YCrI (P-3m1); r2SCAN+rVV10; magnetic moment: 0.00 μB per atom
LiZn2AlS4 (Pmn21); r²SCAN; magnetic moment: 0.00 μB per atom
MgO3Pb (R-3); r2SCANh; magnetic moment: 0.00 μB per atom
Co7Pt (P4/mmm); r²SCAN; magnetic moment: 1.72 μB per atom
Br2Co (I-42d); r²SCAN; magnetic moment: 0.00 μB per atom
NbNiPt (I4mm); r²SCAN; magnetic moment: 0.00 μB per atom
CuGaMg (Amm2); r²SCAN; magnetic moment: 0.00 μB per atom
BaH2O4Si (Fdd2); PBE; magnetic moment: 0.00 μB per atom
As4Sc3Ti (P4/mmm); r²SCAN; magnetic moment: 0.00 μB per atom
Fe3O3N (Ima2); r²SCAN; magnetic moment: 0.71 μB per atom
CaIn2N2 (R-3m); r²SCAN; magnetic moment: 0.00 μB per atom
B2Na4O3Te2 (P321); PBE; magnetic moment: 0.00 μB per atom
In6CrO12 (R-3); r²SCAN; magnetic moment: 0.00 μB per atom
Cl2INbTe (P-1); r2SCAN+D4; magnetic moment: 0.00 μB per atom
Ag2S4Se (Fmm2); PBE; magnetic moment: 0.00 μB per atom
F3V (Fd-3m); r2SCAN+U; magnetic moment: 0.50 μB per atom